{"compound": "CaMnTeO6", "space_group": "P312, no. 149", "system": "temp. 300 K", "method": "r2SCAN+U", "lattice thermal conductivity (κl) along [100] [W/mK]": 17, "lattice thermal conductivity along the b axis [W/mK]": 17, "lattice thermal conductivity along [001] [W/mK]": 6.1}
{"compound": "SrZrSi2O7", "space_group": "P2_1/c, no. 14", "system": "temp. 300 K", "method": "DFT-r2SCAN", "lattice thermal conductivity (κl) along [100] [W/mK]": 3.5, "lattice thermal conductivity along the b axis [W/mK]": 2.9, "lattice thermal conductivity along [001] [W/mK]": 3.5}
{"compound": "CuIn5S8", "space_group": "C2, no. 5", "system": "temp. 600 K", "method": "DFT-r2SCAN", "lattice thermal conductivity (κl) along [100] [W/mK]": 2.0, "lattice thermal conductivity along the b axis [W/mK]": 2.5, "lattice thermal conductivity along [001] [W/mK]": 2.0}
{"compound": "hexagonal lithium manganese borate", "system": "temp. 600 K", "method": "r2SCAN+U", "κph [W/mK]": 4.4, "lattice thermal conductivity without isotope scattering [W/mK]": 4.5, "polycrystalline lattice thermal conductivity (100 nm grain size) [W/mK]": 3.7, "lattice thermal diffusivity (D_lat) [mm²/s]": 1.2, "ρc_v [MJ/(m³ K)]": 3.56, "anharmonic phonon line width in % of frequency (heat-capacity-weighted average)": 5.5}
{"compound": "AgMgInSe3", "space_group": "Cm", "system": "at 300 K", "method": "r2SCAN+rVV10", "κph [W/mK]": 1.1, "lattice thermal conductivity without isotope scattering [W/mK]": 1.1, "polycrystalline lattice thermal conductivity (100 nm grain size) [W/mK]": 0.83, "lattice thermal diffusivity (D_lat) [mm²/s]": 0.76, "ρc_v [MJ/(m³ K)]": 1.45, "anharmonic phonon line width in % of frequency (heat-capacity-weighted average)": 4.8}
{"compound": "BiMnO(PO4)", "space_group": "P-1, no. 2", "system": "temp. 600 K", "method": "r2SCAN+U", "lattice thermal conductivity (κl) along [100] [W/mK]": 1.7, "lattice thermal conductivity along the b axis [W/mK]": 1.4, "lattice thermal conductivity along [001] [W/mK]": 1.7}
{"compound": "SrSbO2Cl", "space_group": "Cmcm, no. 63", "system": "temp. 300 K", "method": "DFT-r2SCAN", "lattice thermal conductivity (κl) along [100] [W/mK]": 3.5, "lattice thermal conductivity along the b axis [W/mK]": 1.7, "lattice thermal conductivity along [001] [W/mK]": 8.7}
{"compound": "D019 MoCo3", "space_group": "P63/mmc", "system": "at 300 K", "method": "DFT-r2SCAN", "remark": "metallic, and in good metals electrons carry most of the heat; the lattice part leaves out scattering by electrons, so may be too high", "lattice thermal conductivity (κl) along [100] [W/mK]": 23, "lattice thermal conductivity along the b axis [W/mK]": 23, "lattice thermal conductivity along [001] [W/mK]": 34}
{"compound": "ZnHfN2", "space_group": "P3m1", "system": "at 600 K", "method": "DFT-r2SCAN", "lattice thermal conductivity (κl) along [100] [W/mK]": 4.5, "lattice thermal conductivity along the b axis [W/mK]": 4.5, "lattice thermal conductivity along [001] [W/mK]": 3.2}
{"compound": "RbLaSeS", "space_group": "R3m, no. 160", "system": "temp. 300 K", "method": "r2SCAN+rVV10", "lattice thermal conductivity (κl) along [100] [W/mK]": 3.6, "lattice thermal conductivity along the b axis [W/mK]": 3.6, "lattice thermal conductivity along [001] [W/mK]": 1.9}
{"compound": "BaAg2ZrS4", "space_group": "I222, no. 23", "system": "temp. 300 K", "method": "r2SCAN+rVV10", "κph [W/mK]": 0.66, "lattice thermal conductivity without isotope scattering [W/mK]": 0.67, "polycrystalline lattice thermal conductivity (100 nm grain size) [W/mK]": 0.58, "lattice thermal diffusivity (D_lat) [mm²/s]": 0.42, "ρc_v [MJ/(m³ K)]": 1.56, "anharmonic phonon line width in % of frequency (heat-capacity-weighted average)": 6.7}
{"compound": "Na3RuO4", "space_group": "C2/m, no. 12", "system": "temp. 600 K", "method": "DFT-r2SCAN", "lattice thermal conductivity (κl) along [100] [W/mK]": 1.4, "lattice thermal conductivity along the b axis [W/mK]": 1.2, "lattice thermal conductivity along [001] [W/mK]": 1.4}